HSE06 predicts that Sn_Hf–Cu_i in m-HfO2 (charge +2, spin 1/2, about C1 symmetry, nucleus: Cu with 4 O at 1.90 to 1.93 Å, 1 Sn at 2.53 Å and 1 Hf at 2.56 Å, part of the defect and with the most spin) (remark: transition-metal guests' couplings missed their lab check; much of the isotropic part may be the PAW potential's error; the orbital term is left out, and may be large) has a copper-63 hyperfine interaction along the principal axis of weakest coupling of -103 MHz, a middle-magnitude principal ⁶³Cu HFCC of -114 MHz, a largest-magnitude principal value of the ⁶³Cu hyperfine tensor of -890 MHz and a ⁶³Cu Fermi contact term due to core polarisation of -195 MHz.